First-principles data

Nb2WVS8 (space group Pmm2), neutral Nb vacancy (site 2 of 2), 24-atom cell / HSE06+D3(BJ) / largest local magnetic moment (spin contribution): 0.990 μ_B
Ag2 As1 Mn2 S6 (110) surface (space group C2/m), slab thickness = 15.2 Å / HSE12 (remark: not the ground state) / largest local magnetic moment (spin contribution): 3.881 μ_B
InCrO2 (indium chromium oxide) (space group R-3m) / HSE06 / largest local magnetic moment (spin contribution): 2.640 μ_B
V3MnO8 (vanadium manganese oxide) (space group C2) / HISS (remark: not the ground state) / largest local magnetic moment (spin contribution): 4.056 μ_B
BaCoSe2O8 (space group C2/m) / B3PW91 / largest local magnetic moment (spin contribution): 2.717 μ_B / median energy of optical excitations: 13.33 eV
Cl6 H1 Os1 (space group C2/m) / rev-vdW-DF2 / largest local magnetic moment (spin contribution): 1.746 μ_B
Cs2SrMnBr6 (cesium strontium manganese bromide) (space group P-3m1) / r²SCAN / largest local magnetic moment (spin contribution): 4.620 μ_B
NiTa2F12 (space group P-1), sheet, 2 layers / r2SCAN+rVV10 / largest local magnetic moment (spin contribution): 1.775 μ_B
α-titanium trichloride, freestanding sheet, 2 layers thick / r2SCAN+rVV10 / largest local magnetic moment (spin contribution): 0.906 μ_B
Ba2TbNbO6 (barium terbium niobium oxide) (space group I4/m), (100) slab, slab thickness = 8.9 Å / PBEsol / largest local magnetic moment (spin contribution): 5.791 μ_B
stannite-type CZTSe, Hf_Cu, 1-in-8 replacement / r²SCAN / largest local magnetic moment (spin contribution): 0.139 μ_B
matlockite-type cerium oxychloride (100) surface, slab thickness = 4.0 Å / HSE03 / largest local magnetic moment (spin contribution): 0.977 μ_B
Fe4NiAl5 (space group P4/mmm), (110) surface, 4.0 Å film / BEEF-vdW / largest local magnetic moment (spin contribution): 2.180 μ_B
MgCd3Se4 (space group P3m1), neutral Cd vacancy (site 2 of 3), 32-atom cell / mBEEF / largest local magnetic moment (spin contribution): 0.337 μ_B
Co1 Cu2 O5 Si1 (space group C2/m) / HSE06 (remark: doubtful) / largest local magnetic moment (spin contribution): 2.710 μ_B
NdSb2O4I (space group P4/mmm) / r²SCAN / largest local magnetic moment (spin contribution): 2.676 μ_B